rev-vdW-DF2 gives the reaction Ru(EtCp)(dmpd)* + H* → Ru(EtCp)* + Hdmpd* on Ru(0001) precovered with 10.1 H per nm² (1.59 nm² cell, Hdmpd: 2,4-dimethyl-1,3-pentadiene, dmpd: 2,4-dimethylpentadienyl) (remark: this method missed its lab check on clean surfaces' barriers; the barrier may be too high, as the path starts above the reactants' lowest state; the search may have missed a lower arrangement of the layer; the path may rise further; only an estimate, as no saddle converged) a ΔE‡ from the separately adsorbed reactants of 1.36 eV.
rev-vdW-DF2 predicts that MoO2Br2* + Al* → MoO2Br* + AlBr* on Mo(110) (remark: this method missed its lab check; close to its periodic image, so may depend on the cell's size) has a ΔE‡ from the separately adsorbed reactants of 0.90 eV.